- substitutional Al on Sc sites at the Al3Sc(111)/TaN(0001) interface (WC-type TaN, Ta-terminated), 0.87 nm² per antisite atom, 1:4 surface unit cells, rotation angle 0°, misfit strains of -1.6% and -1.6% taken up by TaN: DFT-PBEsol (remark: the same calculation in r2SCAN missed its lab check; an idealized interface, with no sites tried inside the TaN; the conductor would break within itself first) Rice-Wang change in the work of separation per antisite atom (negative if embrittling) (antisite atom on the TaN fracture surface) 0.78 eV
- Al substituting for Ru at the metastable form of the coincidence interface of RuAl(110) with O-terminated α-quartz SiO2(0001), 1.26 nm² per antisite atom, 10:6 surface unit cells, rotation angle 0°, misfit strains of 1.1% and -1% taken up by SiO2: DFT-r2SCAN (remark: this method missed its lab check; an idealized interface, with no sites tried inside the SiO2; the partner has distorted; the clean interface may be only metastable; may not be fully relaxed; the host has moments that may be an artifact; the interface was relaxed in a higher electronic state; the conductor would break within itself first; the fracture surfaces are metastable; the bare oxygen-rich face may have a lower form) Rice-Wang change in the work of separation per antisite atom (negative if embrittling) (antisite atom on the RuAl fracture surface) 0.83 eV, change in the work of separation per area (antisite atom on the RuAl fracture surface) 0.11 J/m²
- Si substituting for Mo at the coincidence interface of tetragonal MoSi2(110) with Ti(0001), one antisite atom per 0.71 nm², matched at 4:9 surface cells, rotated by 0.1°, Ti strained by 2.8% and 2.5%: DFT-PBEsol (remark: the same calculation in r2SCAN missed its lab check; an idealized interface, with no sites tried inside the Ti; a lower, rearranged form isn't counted; the conductor would break within itself first) Rice-Wang change in the work of separation per antisite atom (negative if embrittling) (antisite atom on the MoSi2 fracture surface) 0.13 eV
- Ni on the Si site at the (110) twin boundary in MnP-type NiSi, 0.68 nm² per antisite atom: DFT-r2SCAN (remark: not checked against measurements; the fracture surfaces are metastable) Rice-Wang change in the work of separation per antisite atom (negative if embrittling) (antisite atom at its most stable site on either fracture surface) 0.40 eV, change in the work of separation per area (antisite atom at its most stable site on either fracture surface) 0.09 J/m², free-surface segregation energy from a substitutional site in bulk NiSi (negative if bound) (antisite atom at its most stable site on either fracture surface) -0.63 eV